| Crystal | Space group | Method | Remark | Result | measured |
|---|---|---|---|---|---|
| Mg3Nb6O11 | P-3m1 | DFT-PBE | - | calculated density 5.55 g cm⁻³; energy above the lowest-energy combination of other phases -9 meV atom⁻¹; cohesive energy of the solid 6.47 eV per atom | - |
| La2CI2 | P-3m1 | DFT-PBE | - | cell volume per atom 35 Å3/atom | - |
| Cs2TaBr6 | Fm-3m | r²SCAN+rVV10 | - | calculated density 5.05 g cm⁻³; energy above the lowest-energy combination of other phases -33 meV atom⁻¹; cohesive energy of the solid 3.66 eV per atom | - |
| RbAlF4 | P4/mmm | an estimate of the branch point (r²SCAN) | - | branch-point energy relative to the valence band maximum 3.75 eV | - |
| ReRu3Pt2 | P-62m | DFT-PBE | - | heat of formation -0.1 eV per atom | - |
| CsLi3Cd2Se4 | I-4m2 | DFT-HSE06 | - | calculated energy band gap 2.7 eV | - |
| NaZn2AlS4 | I-4 | G0W0 with spin-orbit coupling | - | calculated energy band gap 4.2 eV | - |
| Eu2InN | Cmcm | the free ion's multiplets | - | theoretical free-ion effective moment per f ion at 300 K 7.9 μ_B | - |
| Na8Ag2Hg2S7 | Fmm2 | DFT-r2SCAN | - | calculated density 3.87 g cm⁻³; cohesive energy of the solid 2.66 eV per atom | - |
| Cr3Si-type Zr3Hg | - | DFT-r2SCAN | - | calculated energy band gap 0.0 eV | - |
| Ti4Nb9 | I4/m | DFT-r2SCAN | the magnetic order is undecided | maximum atomic magnetic moment μ_max 0.22 μ_B; saturation magnetisation μ_0M_s 0.08 T; abs((N_↑ − N_↓)/(N_↑ + N_↓)) at E_F 3 %; ferromagnetic stabilization energy relative to the lowest competing magnetic order 1 meV per magnetic atom | - |
| Pb2HfTiO6 | P4mm | DFT-r2SCAN | - | high-frequency dielectric constant ε_∞ (r2SCAN) 5.78 | - |
| TeO2 | Ama2 | r²SCAN+rVV10 | - | heat of formation -1.1 eV per atom | TeO2 (P41212): formation enthalpy -77.1 kcal/mol (298 K) |
| Li2B4O7 | C2 | DFT-r2SCAN | - | calculated energy band gap 5.7 eV | Li2B4O7 (I41cd): optical gap 7.3 eV (absorption edge) |
| NaLiSiN2 | Ima2 | DFT-HSE06 | - | calculated energy band gap 3.6 eV | - |
| Cs2PbF6 | Fm-3m | an optimally tuned hybrid (PBE-based) | - | optimally tuned α_SR 38.0 %; mean-square spread of the Wannier orbital chosen for optimal tuning 4.72 Å² | - |